Calculated properties

orthorhombic K3Na2Cl5 (Immm) was studied in DFT-PBEsol, where its static ε_r equals 9.

Within DFT-PBEsol, monoclinic LaScBr4Cl2 (Pm) is found to have a static ε_r of 10.

tetragonal Hf2ZrTiO8 (P-42m) was studied in DFT-PBEsol, where its static ε_r equals 31.

cristobalite-type GeO2 (P41212) was studied in DFT-PBEsol, where its static ε_r equals 6. In experiments on GeO2 (phase not stated), the static permittivity is 7.44 (in the basal plane, 298 K, infrared).

rhombohedral ScIn2GaO6 (R3) was studied in DFT-PBE, where its static ε_r equals 17.

cubic Cs3RbH4 (Pm-3m) was studied in DFT-r2SCAN, where its static ε_r equals 10.

orthorhombic Y3BiO4Se2 (Amm2) was studied in DFT-PBEsol, where its static ε_r equals 36.

orthorhombic BaTa2O6 (Pbam) was studied in DFT-PBEsol, where its static ε_r equals 38. In experiments on BaTa2O6 (phase not stated), the static permittivity is 22 (film).

Within DFT-r2SCAN, orthorhombic MgZn4S4O (Imm2) is found to have a static ε_r of 9.

Within DFT-PBE, antifluorite Li2Se (Fm-3m) is found to have a static ε_r of 8.

cubic NaLi3F4 (Pm-3m) was studied in DFT-PBE (remark: doubtful), where its static ε_r equals 46.

Within PBE+D3(BJ), monoclinic ZrCl4 (P2/c) is found to have a static ε_r of 6.

ZrPI (P3m1) was studied in r2SCAN+D3(BJ)-ATM, where its static ε_r equals 17.

In3GaP4 (P-43m) was studied in DFT-PBEsol (remark: doubtful), where its static ε_r equals 15.

Within DFT-PBEsol, tetragonal K2BrCl (P4/mmm) is found to have a static ε_r of 10.

rhombohedral LiBiO3 (R-3) was studied in DFT-PBE (remark: doubtful), where its static ε_r equals 15.